According to LAK on r2SCAN geometries, Si3Ge in the P-4m2 structure with 0.694% substitution of Si by In (2.5×10²⁰ cm⁻³) (ordered alloy, periodic array of neutral dopants, site beside 2 Si and 2 Ge, at the undoped r2SCAN lattice, site symmetry mm2, no spin-orbit coupling) (remark: not checked against measurements; another form is close in energy, and other methods may prefer it) has a depth of EF below the valence-band edge for rigid undoped-host bands with the same hole count of 0.143 eV and a N(EF) of the undoped host with rigid bands at the same hole concentration of 2.9e+21 per eV per cm³.
At the transition-state theory on ωB97M-V//r2SCAN+rVV10 level, HfCl4 adsorbed on a full inhibitor layer of (dimethylamino)trimethylsilane (bound by SiMe3(NMe2) + H* → SiC3H9* + C2H7N; 2.0 per nm²), less one molecule per cell, on β-Si3N4(0001) surface with OH and NH densities of 6.0 and 6.0 nm⁻², respectively (A = 1.50 nm² per cell) (remark: not checked against measurements; the slab has a lower form; with estimated vibrations) shows an Arrhenius E_des for intact molecular desorption at 250 °C of 1.91 eV, a log10 of the molecular desorption rate constant in s⁻¹ at 150 °C of -4.7, a log10 of the molecular desorption rate constant in s⁻¹ at 250 °C of -0.3 and a log10 of the molecular desorption rate constant in s⁻¹ at 350 °C of 2.6.
At the PBE0-D3(BJ) level, gaseous Si(OMe)3(StBu) shows a permanent electric dipole moment of 0.85 D, an energy of the highest-lying occupied molecular orbital of -6.87 eV, a computed ΔE_HOMO-LUMO of 6.68 eV, a ZPVE of 665.1 kJ mol⁻¹, a S⦵(298 K) of 562 J/(mol K) and a harmonic ν̃ of the most intense IR band of 1137 cm⁻¹.
At the DFT (PBEsol) level, H hopping between interstitial positions in MnP-type NiSi (path: the lowest for long-range travel along one line) (remark: not checked against measurements) shows an Em(ΔV/V0 = -1.5%, hydrostatic strain) of 0.375 eV, an Em(ΔV/V0 = +1.5%, hydrostatic strain) of 0.320 eV, an Em at -2% biaxial (001) in-plane strain of 0.312 eV, an Em at +2% biaxial (001) in-plane strain of 0.363 eV, an Em under [100] uniaxial stress at -1% strain of 0.325 eV and an Em under [100] uniaxial stress at +1% strain of 0.367 eV.
At the r2SCAN-D4//ωB97X-D3(BJ) level, the gas-phase dissociative electron attachment e⁻ + SnMe(SiH3) → SnMe⁻ + SiH3 (remark: not checked against measurements) shows a thermodynamic threshold energy at 0 K of 1.01 eV.
According to HSE06-D3(BJ) on r2SCAN+rVV10 geometries, one S atom on unsupported pristine monolayer WS2 in the 1H phase (remark: r2SCAN+rVV10 missed the one such barrier measured; bonds of the sheet break open; the guest pulls one of the sheet's atoms from its place; changing places with one of the sheet's atoms may be far easier; changing places with one of the sheet's atoms is probably far easier; partly strain, at r2SCAN+rVV10's lattice constant) has a relative energy ΔE at the permeation TS (vs. free atom) of 4.10 eV.
According to r2SCAN + Boltzmann transport with a constant mean free path, NaPd3Si2 in Imm2 (r2SCAN-relaxed structure, c < a < b) (remark: this method missed its lab check) has a weak-field ordinary Hall coefficient at 295 K with the magnetic field along the a axis of 1.83 ×10⁻¹⁰ m³/C, a weak-field ordinary Hall coefficient at 295 K with the magnetic field along the b axis of -11.1 ×10⁻¹⁰ m³/C, an ordinary Hall resistivity per unit field ρH/B at 295 K for weak B along c (negative for electron-like conduction) of -7.45 ×10⁻¹⁰ m³/C and an orientation-averaged normal Hall coefficient at 295 K (low field, negative for n-type conduction) of -5.58 ×10⁻¹⁰ m³/C.
According to ωB97M-V//ωB97X-D3(BJ), gaseous TaF4(NCO) (name: tetrafluoro(isocyanato)tantalum) has a Ta 5d component of the MO hosting the attached electron after geometry relaxation of the anion of 62 %, a Ta 6s component of the MO hosting the attached electron after geometry relaxation of the anion of 13 %, a F 2p component of the MO hosting the attached electron after geometry relaxation of the anion of 10 %, a weight of the relaxed anion's excess-electron orbital outside the span of the occupied free-atom shells of 5 % and a r_rms of the extra electron's orbital in the relaxed anion of 1.7 Å.
At the r2SCAN with semicore states level, a Ga atom (bonded to 5 O at 1.85 to 2.23 Å) in a-InGaZnO4 at a low density of 5.53 g/cm³ (quenched structure 8, no defects) (remark: such values missed their lab check; a learned potential made the glass) shows a ⁷¹Ga quadrupole coupling C_Q (eQV_zz/h) of -15.7 MHz.
At the r2SCAN meta-GGA level, monoclinic (P21/c) ZrO2 with In on 12.5% of the cation sites and compensating vacancies on 3.12% of the O sites (stress-free, one quasi-random Zr28In4O62 cell) shows a direction-averaged clamped-strain static permittivity of 19.1, a lowest principal clamped static permittivity ε^S of 16.5, an ε2^S (static, ε1^S ≤ ε2^S ≤ ε3^S, principal values) of 19.6 and a largest principal static relative permittivity ε^S of 21.2.
At the r2SCAN meta-GGA level, an O atom (bonded to 3 Ga; 2.82 Å from the defect) at interstitial H (charge +1; as a hydroxyl; nearest metals Ga at 2.4 Å, Ga at 2.5 Å, Ga at 2.5 Å, Ga at 2.7 Å and Ga at 2.8 Å) in am-Ga2O3 (remark: such values missed their lab check; a learned potential made the glass) shows a NQCC C_Q for ¹⁷O of 6.75 MHz and an electric field gradient asymmetry parameter of 0.12.
According to transition-state theory on optB88-vdW//r2SCAN+rVV10 (no better than guessing on published processes), the initial uptake of RuO4 after the inhibitor pyridine (100 Pa; a layer with a one-molecule gap in each cell wherever it stays) on uncovered TiN(100) compared with amorphous SiO2 having an OH density of 4.1 nm⁻² (gas-phase precursor at a pressure of 10 Pa) (remark: r2SCAN+rVV10 missed its lab check on sticking probabilities; first steps on ideal surfaces, not a film's selectivity; one patch of a glass that a learned potential made; the limits are for a further step that takes 1 s or no time; the slab has a lower form; this approach missed its lab check on selectivity; uptake on TiN(100) may be too high) has a lower limit of the base-10 logarithm of the rate of uptake on TiN(100) relative to that on SiO2 at 150 °C of 10.1, a lower limit of the base-10 logarithm of the rate of uptake on TiN(100) relative to that on SiO2 at 250 °C of 9.0, a lower limit of the base-10 logarithm of the rate of uptake on TiN(100) relative to that on SiO2 at 350 °C of 8.2, an upper end of the estimated range of log10 of the TiN(100)-to-SiO2 uptake rate ratio at 150 °C of 22.2, an upper end of the estimated range of log10 of the TiN(100)-to-SiO2 uptake rate ratio at 250 °C of 21.1 and an upper end of the estimated range of log10 of the TiN(100)-to-SiO2 uptake rate ratio at 350 °C of 20.3.